When an O atom (bonded to 2 Ga and 2 Zn; to 2 Ga and 1 Zn without the defect; 3.11 Å from the defect) at interstitial H (charge +1; as a hydroxyl; nearest metals Zn at 2.2 Å, Zn at 2.5 Å, Ga at 2.7 Å, Zn at 2.7 Å and Ga at 2.8 Å) in amorphous GaZnO_x (Ga/Zn = 1/1) is calculated with LAK on r2SCAN geometries (remark: such values missed their lab check; a learned potential made the glass; includes a lasting rearrangement of the glass), the ¹⁷O quadrupole coupling C_Q (eQV_zz/h) is 3.81 MHz.
We ran HSE06 on r2SCAN geometries on an O atom (neighbours Ga at 1.83 Å (which has 4 O), Ga at 1.87 Å (5 O), Ga at 1.93 Å (5 O); 2.48 Å from the defect) at an O vacancy holding two H (charge 0; as two H on metals; the missing O was bonded to 3 Ga; nearest metals Ga at 1.9 Å, Ga at 2.1 Å, Ga at 2.6 Å, Ga at 3.0 Å and Ga at 3.4 Å) in amorphous GaZnO_x (Ga/Zn = 5/1) (remark: such values missed their lab check; a learned potential made the glass) and found that its ¹⁷O quadrupole coupling C_Q (eQV_zz/h) is 5.92 MHz and its electric field gradient asymmetry parameter is 0.29.
We ran DFT (r2SCAN) on an O atom (bonded to 2 Ga and 1 Zn; 3.31 Å from the defect) at an O vacancy (charge +2; the missing O was bonded to 2 In and 1 Ga; nearest metals In at 1.7 Å, Ga at 2.1 Å, In at 2.5 Å, Ga at 2.8 Å and Zn at 3.0 Å) in amorphous InGaZnO_x (In/Ga/Zn molar ratio 2/3/1) (remark: such values missed their lab check; a learned potential made the glass; includes a lasting rearrangement of the glass) and found that its ¹⁷O quadrupole coupling C_Q (eQV_zz/h) is 5.64 MHz and its electric field gradient asymmetry parameter is 0.43.
When an O atom (bonded to 3 In at 2.07 to 2.11 Å) in amorphous form of In2O3 (defect-free, quenched sample 5) is calculated with HSE06 on r2SCAN geometries (remark: such values missed their lab check; a learned potential made the glass), the ¹⁷O quadrupole coupling C_Q (eQV_zz/h) is 6.30 MHz.
We ran LAK on r2SCAN geometries on an O atom (neighbours Ga at 1.88 Å (which has 4 O), Ga at 1.93 Å (4 O), Ga at 1.95 Å (4 O); 2.36 Å from the defect) at an O vacancy holding one H (charge +1; as H on metal; the missing O was bonded to 2 In and 2 Ga; nearest metals Ga at 2.1 Å, In at 2.2 Å, Ga at 2.4 Å, In at 2.9 Å and In at 3.4 Å) in amorphous InGaO_x (In/Ga = 1/1) (remark: such values missed their lab check; a learned potential made the glass; the structure isn't a minimum in HSE06) and found that its ¹⁷O quadrupole coupling C_Q (eQV_zz/h) is 6.25 MHz and its electric field gradient asymmetry parameter is 0.27.
We ran DFT (r2SCAN) on an O atom (bonded to 1 In, 1 Ga and 2 Zn; 3.19 Å from the defect) at an O vacancy holding one H (charge +1; as H on metal; the missing O was bonded to 3 In and 1 Zn; nearest metals In at 2.0 Å, Zn at 2.3 Å, In at 2.4 Å, In at 2.5 Å and Zn at 2.8 Å) in amorphous InGaZnO_x (In/Ga/Zn molar ratio 2/1/3) (remark: such values missed their lab check; a learned potential made the glass; the sign means little, as η is near 1) and found that its ¹⁷O quadrupole coupling C_Q (eQV_zz/h) is 2.96 MHz and its electric field gradient asymmetry parameter is 0.97.
We ran HSE06 on r2SCAN geometries on an O atom (bonded to 1 Ga and 2 Zn at 1.80 to 1.95 Å) in amorphous InGaZnO_x (In/Ga/Zn molar ratio 1/3/6) (defect-free, quenched sample 6) (remark: such values missed their lab check; a learned potential made the glass) and found that its ¹⁷O quadrupole coupling C_Q (eQV_zz/h) is -3.10 MHz.
We ran LAK on r2SCAN geometries on an O atom (bonded to 2 In and 1 Ga; to 2 In and 2 Ga without the defect; 2.58 Å from the defect) at interstitial H (charge -1; as H on metal; nearest metals Ga at 1.7 Å, In at 2.1 Å, In at 2.1 Å, In at 2.9 Å and Ga at 3.2 Å) in amorphous In-Ga-Zn oxide (In:Ga:Zn = 3:2:1) (remark: such values missed their lab check; a learned potential made the glass; usually not the lowest form at this charge) and found that its ¹⁷O quadrupole coupling C_Q (eQV_zz/h) is 2.42 MHz.
We ran HSE06 on r2SCAN geometries on an O atom (bonded to 4 In at 2.07 to 2.40 Å) in amorphous In-Zn oxide (In:Zn = 2:1) (defect-free, quenched sample 5) (remark: such values missed their lab check; a learned potential made the glass) and found that its ¹⁷O quadrupole coupling C_Q (eQV_zz/h) is -3.82 MHz.
When an O atom (bonded to 1 In and 2 Ga at 1.86 to 2.18 Å) in amorphous InGaZnO_x (In/Ga/Zn molar ratio 1/4/1) (defect-free, quenched sample 3) is calculated with DFT (r2SCAN) (remark: such values missed their lab check; a learned potential made the glass), the ¹⁷O quadrupole coupling C_Q (eQV_zz/h) is 4.56 MHz and the electric field gradient asymmetry parameter is 0.17.
We ran LAK on r2SCAN geometries on an O atom (bonded to 2 In and 2 Ga; 3.63 Å from the defect) at an O vacancy (charge +2; the missing O was bonded to 2 In, 1 Ga and 1 Zn; nearest metals In at 2.3 Å, In at 2.5 Å, Ga at 2.5 Å, Zn at 2.5 Å and In at 3.3 Å) in amorphous InGaZnO_x (In/Ga/Zn molar ratio 1/2/1) (remark: such values missed their lab check; a learned potential made the glass) and found that its ¹⁷O quadrupole coupling C_Q (eQV_zz/h) is 1.99 MHz.
We ran HSE06 on r2SCAN geometries on an O atom (bonded to 1 In and 3 Zn; 2.81 Å from the defect) at interstitial H (charge +1; as a hydroxyl; nearest metals Zn at 2.4 Å, Zn at 2.4 Å, Zn at 2.4 Å, Zn at 2.6 Å and In at 2.7 Å) in amorphous In-Ga-Zn oxide (In:Ga:Zn = 1:1:4) (remark: such values missed their lab check; a learned potential made the glass; includes a lasting rearrangement of the glass) and found that its ¹⁷O quadrupole coupling C_Q (eQV_zz/h) is 3.38 MHz.